Computed values

Nd15Bi2O64As15 in #1
functional: DFT-r2SCAN
density: 6.08 g/cm³
energy above competing phases: 29 meV/atom

Zn14HgCu in #187
functional: r2SCAN+rVV10
density: 8.64 g/cm³
energy above competing phases: 44 meV/atom
cohesive energy: 1.76 eV/atom
states at Fermi level: 0.17 per eV per atom

Ta2MnCu3Rb6Se4S8 in #70
functional: DFT-r2SCAN
density: 4.05 g/cm³

Ga3BSe6 in #157
functional: r2SCAN+rVV10
density: 4.67 g/cm³
energy above competing phases: 81 meV/atom
cohesive energy: 3.63 eV/atom

PdNi in #166
functional: DFT-r2SCAN
density: 10.56 g/cm³
energy above competing phases: 66 meV/atom
cohesive energy: 4.33 eV/atom
states at Fermi level: 1.15 per eV per atom

Ag7CmTiV7O8F32 in P1
functional: DFT-r2SCAN
density: 4.89 g/cm³
energy above competing phases: 24 meV/atom
cohesive energy: 4.65 eV/atom

Al2FeTe4 in #166
functional: r2SCAN+rVV10
density: 4.98 g/cm³
energy above competing phases: 63 meV/atom
cohesive energy: 3.55 eV/atom

Mg3Se2I2 in #166
functional: DFT-r2SCAN
density: 4.31 g/cm³
energy above competing phases: 31 meV/atom
cohesive energy: 3.15 eV/atom

Ga2Y3 in #127
functional: DFT-r2SCAN
density: 5.31 g/cm³
energy above competing phases: 30 meV/atom
cohesive energy: 4.23 eV/atom
states at Fermi level: 0.77 per eV per atom

Li3B4N4 in #71
functional: r2SCAN+rVV10
density: 2.10 g/cm³
cohesive energy: 5.51 eV/atom
states at Fermi level: 0.083 per eV per atom

La2Ta3Nb3O18 in P-6
functional: DFT-r2SCAN
density: 5.05 g/cm³
energy above competing phases: 293 meV/atom
cohesive energy: 6.87 eV/atom

Zr15Pd2Mg31O64 in #6
functional: DFT-r2SCAN
density: 3.88 g/cm³
energy above competing phases: 119 meV/atom
cohesive energy: 5.99 eV/atom

Mg4P2IBr in #121
functional: r2SCAN+rVV10
density: 2.71 g/cm³
energy above competing phases: 180 meV/atom
cohesive energy: 3.04 eV/atom

Os3Re in #194
functional: DFT-r2SCAN
density: 22.21 g/cm³
energy above competing phases: -26 meV/atom
cohesive energy: 7.97 eV/atom
states at Fermi level: 0.54 per eV per atom

thallium(I) oxide in #164
functional: optB86b-vdW
density: 10.06 g/cm³
energy above competing phases: -83 meV/atom
experiment: Tl2O (rhombohedral, R-3m): density = 10.36 g/cm³

HfTi2N3 in Cmcm
functional: DFT-r2SCAN
density: 8.49 g/cm³
energy above competing phases: 32 meV/atom
cohesive energy: 6.92 eV/atom
states at Fermi level: 0.39 per eV per atom

Sn6Zn5CrMg4As16 in #81
functional: r2SCAN+rVV10
density: 4.90 g/cm³
energy above competing phases: 114 meV/atom
cohesive energy: 3.03 eV/atom
states at Fermi level: 0.32 per eV per atom

Ga2Ca6As2Se5 in #194
functional: r2SCAN+rVV10
density: 4.15 g/cm³
energy above competing phases: 12 meV/atom
cohesive energy: 4.40 eV/atom

Al7Ga8Zn2Cu15Te32 in #1, spin-unpolarized
functional: HSEsol
density: 5.72 g/cm³

Ti6MnCu4Cd2 in I4/mmm
functional: DFT-r2SCAN
density: 6.93 g/cm³
states at Fermi level: 0.52 per eV per atom

terbium(III) selenide in #70
functional: r2SCAN+rVV10
density: 6.38 g/cm³

Zr3CoCsSiS3 in #166
functional: DFT-r2SCAN
density: 5.32 g/cm³
energy above competing phases: 108 meV/atom
cohesive energy: 5.37 eV/atom
states at Fermi level: 0.32 per eV per atom

Al5Cu6Ba in #122
functional: DFT-r2SCAN
density: 5.84 g/cm³
energy above competing phases: 10 meV/atom
cohesive energy: 3.89 eV/atom
states at Fermi level: 0.24 per eV per atom

In2Zr6N in #225
functional: DFT-r2SCAN
density: 7.19 g/cm³
energy above competing phases: 79 meV/atom
cohesive energy: 5.50 eV/atom
states at Fermi level: 0.91 per eV per atom

GaZrSc3Si2Te in #63
functional: DFT-r2SCAN
density: 4.88 g/cm³
energy above competing phases: 26 meV/atom
cohesive energy: 4.98 eV/atom
states at Fermi level: 0.54 per eV per atom

In2BiO5 in #15
functional: DFT-r2SCAN
density: 7.62 g/cm³
energy above competing phases: 107 meV/atom
cohesive energy: 4.13 eV/atom
states at Fermi level: 0.31 per eV per atom

LiLa2CoO6 in R-3
functional: DFT-r2SCAN
density: 6.58 g/cm³
cohesive energy: 5.72 eV/atom

La3GeTe2 in Fddd
functional: r2SCAN+rVV10
density: 6.27 g/cm³
energy above competing phases: -21 meV/atom
cohesive energy: 5.28 eV/atom
states at Fermi level: 0.37 per eV per atom

KTmZrSe4 in P21/c
functional: r2SCAN+rVV10
density: 5.54 g/cm³
energy above competing phases: 11 meV/atom

HfGeBi in P4/nmm
functional: DFT-r2SCAN
density: 11.61 g/cm³
energy above competing phases: 140 meV/atom
cohesive energy: 4.50 eV/atom
states at Fermi level: 0.36 per eV per atom

BaV(BO3)2 in R-3
functional: r2SCAN+U
density: 4.30 g/cm³
energy above competing phases: 41 meV/atom

In3Y2LaO9 in #185
functional: DFT-r2SCAN
density: 6.13 g/cm³
energy above competing phases: 14 meV/atom
cohesive energy: 5.82 eV/atom